Calculated properties

Crystal & Space group & System & Method & Remark & Result \\
\hline
cubic AlMo3 & Pm-3n, cubic & vanadium atom occupying an Al lattice site & DFT-r2SCAN & not checked against measurements & solution energy of V relative to bulk V and bulk Al 1.22 eV \\
gas-phase dissociative electron attachment e⁻ + SiMe3(NHtBu) → SiMe3 + NHtBu⁻ & - & - & CCSD(T)//ωB97X-D3(BJ) & not checked against measurements & 0 K thermochemical threshold energy 3.59 eV \\
the reaction Ru(CH2CHCHCH2)(PhEt)* → Ru(cyclo[C(CH2CH2)CHCHCHCHCH])(CH2CHCHCH2)* + H* on Ru(10-15) precovered with 1.2 PhEt per nm² & - & 1.69 nm² cell, PhEt: ethylbenzene & harmonic transition-state theory on RPBE//rev-vdW-DF2 & an adsorbate's ring lies on the surface, and has nearly left its metal; the barrier may be too high, as the path starts above the reactants' lowest state; may be too fast, as any rise to the separated fragments isn't counted & decadic logarithm of the forward rate coefficient in s⁻¹ at 200 °C -4.2; decadic logarithm of the forward rate coefficient in s⁻¹ at 300 °C -1.4; decadic logarithm of the forward rate coefficient in s⁻¹ at 400 °C 0.5 \\
amorphous InGa3Zn2O8 capped with amorphous Al2O3 & - & O atom (bonded to 1 Ga at 1.95 Å, 1 W at 1.96 Å and 1 Zn at 2.00 Å; bonded to the added W; 1.6 Å into the amorphous InGa3Zn2O8 from the interface) at W on Ga's site with added H (charge +4; 2.5 Å into the amorphous InGa3Zn2O8 from the interface) in a stack & PBEsol ΔSCF on HSE06 geometries & atoms' shifts narrowly missed their lab check; one small model of the interface; includes a wider rearrangement of the stack; an unsure alignment; a lower structure may be missing & O 1s CLS vs. the same atom with the defect absent 0.92 eV; initial-state contribution to the O 1s core-level shift relative to the same atom without the defect 1.20 eV; O 1s ΔBE, final-state part (with defect minus without, same atom) -0.28 eV \\
Al2MgO4 spinel & Fd-3m, cubic & Bi atom occupying a Mg lattice site & DD-RSH-CAM & spin-orbit coupling matters here, and is left out; the carriers may be the host's own; a charge may not be stable; the host's gap may be too wide & (+2/+3) defect level above the top of the valence band 2.21 eV; (+2/+3) defect level below the bottom of the conduction band 7.03 eV \\
NbB2 & P6/mmm & Ir migration by the vacancy mechanism, on Nb's site, paired with a vacancy of Nb & DFT-r2SCAN & - & net Bader charge of the Ir atom in the transition state -0.57 e; μ(Ir) at the transition state 0 Bohr magnetons; relaxation volume at the saddle point 4.3 Å³; closest Ir-B contact in the saddle-point configuration 2.11 Å; closest Ir-Nb contact in the saddle-point configuration 2.68 Å \\
threefold-coordinated Si atom (two Si neighbors, one O neighbor, one dangling bond) near the substrate interface in Si(001)/SiO2/HfO2 model 2 & - & 0.5 Å into the Si from interface 1, the upper (001) face of Si against SiO2, total charge 0, reaction: Si• + NH3 → Si-NH2 + H & r²SCAN+rVV10 + transition-state theory with a kT/h prefactor & one path at one site in one model; the bonds that change differ from those named; the released atom ends up bonded, not free; not checked against measurements & decadic logarithm of the ZPVE-corrected rate constant of the reverse reaction in s⁻¹ at 125 °C -3.9; decadic logarithm of the ZPVE-corrected rate constant of the reverse reaction in s⁻¹ at 400 °C 3.2 \\
vacancy-compensated Zn-doped Pca2₁ Hf0.5Zr0.5O2, Zn on 3.12% of cation sites and vacancies on 1.56% of O sites & - & uniform switching through the tetragonal structure, (111) film, ε_biax = +2%, one quasirandom Zr16Hf15ZnO63 cell & r²SCAN+rVV10 & the tetragonal structure is distorted & average relative displacement of anions and cations on polarization reversal 0.486 Å; mean effective charge of an anion over its switching displacement -1.95 e \\
HI on the Si-terminated tetragonal MoSi2(112) surface at an initial I coverage of 6.5 atoms/nm² & - & simulation cell of 1.24 nm² in the surface plane & rev-vdW-DF2 & the surface itself rearranges; the layer has a lower arrangement that the search missed & d(I–H) in the adsorbate 1.65 Å \\
N on O's site with added H near the interface of amorphous Al2O3 on amorphous InGaZnO4 & - & 6.6 Å into the amorphous InGaZnO4 from interface 2 & HISS & one site in one model; a metastable level in HSE06; the glass itself may hold the carrier; includes a wider rearrangement of the stack; its depth differs with its charge; the same calculation in HSE06 missed its lab check & E(+2/+1) − E_V, with E_V of amorphous InGaZnO4 3.17 eV \\
polar orthorhombic (Pca21) Hf0.5Zr0.5O2 with Ba on 6.25% of the cation sites and compensating vacancies on 3.12% of the O sites & - & clamped to the polar phase's (111) plane at -2% biaxial strain, in its own lowest orientation, one quasi-random Hf15Zr15Ba2O62 cell & r²SCAN+rVV10 & - & cell volume normalised by the number of cation sites 33.35 Å³; average biaxial film stress σ_f (compressive negative) -7.9 GPa \\
Cl transport along the coincidence interface of Cu(111) with Ru(0001) & - & 13:12 coincidence cell, rotation angle 16.1°, Ru strained by -2.7% and -2.7% & DFT-r2SCAN & this method missed its lab check; an idealized interface & migration energy of the substitutional chlorine–copper vacancy complex along [-101] 1.56 eV; migration energy of the substitutional chlorine–copper vacancy complex along [1-21] 1.56 eV; Cl interstitial(cy) migration barrier along [-101] 1.07 eV; Cl interstitial(cy) migration barrier along [1-21] 1.07 eV \\